Calculated properties

clean (110) face of GeO2 in the tetragonal rutile structure, etch step CHF3(g) → CHF2 (on 1 O) + F (on 1 Ge) (CHF3 breaking its C-F bond), 1.07 nm² cell; r2SCAN+rVV10 (remark: sensitive to the slab's thickness); fluorine–carbon separation in the transition state for the bond that breaks: 2.34 Å
W-terminated WC(0001) slab, bare, etch step CHF3(g) → CHF2 (on 3 W) + F (on 3 W) (CHF3 breaking its C-F bond), 0.88 nm² cell; r2SCAN+rVV10; interatomic F-C distance in the activated complex (bond cleaved by the reaction): 1.84 Å; lower bound on the imaginary frequency of the first-order saddle point: 561 cm-1